- zinc blende Zn0.67Mg0.33O with uncompensated vacancies on 2.08% of the O sites, unstressed, disorder represented by a single Zn32Mg16O47 quasirandom cell: HSE06 on r2SCAN+rVV10 geometries (remark: this method missed its lab check) theoretical band gap (counting any defect levels) 2.91 eV
- SrTiO3 perovskite, (110)-oriented film under +2% biaxial strain, space group Cc: r2SCAN+rVV10 (remark: not checked against measurements) theoretical band gap 2.55 eV
- perovskite KNbO3, (001) film at -3% biaxial strain, space group P4mm: DD-PBE0 on r2SCAN+rVV10 geometries (remark: not checked against measurements) theoretical band gap 3.27 eV
- stack of MoSe2, MoSe2 and WSe2 (bottom to top) in AbA CaC BcB stacking, registry given bottom first, anions in caps, strained to a shared lattice constant a: DFT-LDA (remark: not checked against measurements) theoretical band gap 0.98 eV
- oxygen-deficient Nd-doped rutile TiO2 (2 Ti-site Nd and 1 O vacancy in 12 f.u.), minimum-energy configuration among those examined, symmetry P1, at zero applied stress: HSE06 on r2SCAN+rVV10 geometries (remark: not checked against measurements; the rutile cell is partly reconstructed; the rutile cell can't hold a distortion that may lower it; 4f levels left out) theoretical band gap 3.93 eV
- dual cation-doped m-Hf0.5Zr0.5O2 (P21/c) with La on 6.25% and Ce on 3.12% of cation sites and charge-compensating vacancies on 1.56% of O sites, unstressed, disorder represented by a single Zr15Hf14La2CeO63 quasirandom cell: r2SCAN meta-GGA (remark: not checked against measurements) theoretical band gap (counting any defect levels) 2.05 eV
- wurtzite-type AlN with dysprosium substituted on 4.17% of the cation sites, unstressed, disorder represented by a single Al46Dy2N48 quasirandom cell: HSE06 on r2SCAN+rVV10 geometries (remark: this method missed its lab check; 4f levels left out) theoretical band gap (counting any defect levels) 5.37 eV
- 180° DW on (100) in tetragonal BaTiO3, equibiaxial strain of -2% transverse to the polar axis: r2SCAN+rVV10 (remark: not checked against measurements) theoretical band gap (of a single domain, on the supercell's k-mesh) 2.32 eV, theoretical band gap (with the walls, on the supercell's k-mesh) 2.31 eV, valence band edge relative to the single-domain value 0.00 eV, CBM shift with respect to the single domain -0.01 eV
- perovskite SrTiO3 with 1 N for O and 1 F for O in 8 formula units, lowest arrangement found, stress-free, space group P1: HSE06 on r2SCAN+rVV10 geometries (remark: not checked against measurements; its symmetry isn't settled) theoretical band gap 3.23 eV
- monoclinic (P21/c) HfO2 with Si on 3.12% of the cation sites and Sn on 3.12% of the cation sites, stress-free, one quasi-random Hf30SiSnO64 cell: HSE06 hybrid DFT (remark: not checked against measurements) theoretical band gap (counting any defect levels) 5.50 eV
- rutile TiO2 supercell (8 formula units) with 1 Nd substituting for Ti and 1 F for O, minimum-energy configuration among those examined, symmetry P1, at zero applied stress: DD-PBE0 on r2SCAN+rVV10 geometries (remark: not checked against measurements; the rutile cell is partly reconstructed; 4f levels left out) theoretical band gap 4.21 eV
- wurtzite-type AlN with gadolinium substituted on 16.7% of the cation sites, (0001) film, +3% biaxial strain, one Al40Gd8N48 SQS: HSE06 on r2SCAN+rVV10 geometries (remark: this method missed its lab check; 4f levels left out) theoretical band gap (counting any defect levels) 4.19 eV